DFT results

With HSE06 hybrid DFT, we obtain for an aluminum–vacancy defect pair (Al_Si–V_N) in beta-Si3N4 (charge +1, spin 1/2, on the N site with 3 Si at a mean 1.73 Å, about Cs symmetry, nucleus: N with 3 Si at 1.69 to 1.76 Å, 1.69 Å from the atom with the most spin, mean of 2 alike, the higher in isotropic coupling's size of 2 such) (remark: this charge is never the stable one) a ¹⁴N A-tensor eigenvalue of smallest magnitude of 4.42 MHz, a ¹⁴N principal hyperfine coupling constant (middle by magnitude) of 4.51 MHz, a largest-magnitude principal value of the ¹⁴N hyperfine tensor of 9.52 MHz and a core polarisation term of the ¹⁴N isotropic HFCC of -1.43 MHz. Calculations on an interstitial hydrogen atom (H_i) in wurtzite AlN (P63mc, No. 186) (charge 0, spin 1/2, about C3v symmetry, nucleus: N with 4 Al at 1.88 to 1.90 Å, 2.33 Å from the atom with the most spin, mean of 3 alike) with HSE06 hybrid DFT (remark: this charge is never the stable one) yield a ¹⁴N A-tensor eigenvalue of smallest magnitude of 4.99 MHz, a ¹⁴N principal hyperfine coupling constant (middle by magnitude) of 5.06 MHz, a largest-magnitude principal value of the ¹⁴N hyperfine tensor of 13.9 MHz and a core polarisation term of the ¹⁴N isotropic HFCC of -2.64 MHz. With HSE06 hybrid DFT, we obtain for a vacancy–hydrogen defect pair (V_N–H_i) in wurtzite GaN (charge +1, spin 1/2, about Cs symmetry, nucleus: N with 4 Ga at 1.90 to 1.96 Å, 3.89 Å from the atom with the most spin, mean of 2 alike) (remark: this charge is never the stable one) a ¹⁴N A-tensor eigenvalue of smallest magnitude of 3.14 MHz, a ¹⁴N principal hyperfine coupling constant (middle by magnitude) of 3.15 MHz, a largest-magnitude principal value of the ¹⁴N hyperfine tensor of 4.18 MHz and a core polarisation term of the ¹⁴N isotropic HFCC of -0.21 MHz. With HSE06 hybrid DFT, we obtain for a vacancy of N next to a vacancy of Si in Si2N2O (Cmc21) (charge 0, spin 1/2, about C1 symmetry, nucleus: N with 2 Si at 1.71 to 1.72 Å, with the most spin) a ¹⁴N A-tensor eigenvalue of smallest magnitude of -14.3 MHz, a ¹⁴N principal hyperfine coupling constant (middle by magnitude) of -15.0 MHz, a largest-magnitude principal value of the ¹⁴N hyperfine tensor of 103 MHz and a core polarisation term of the ¹⁴N isotropic HFCC of -38.7 MHz.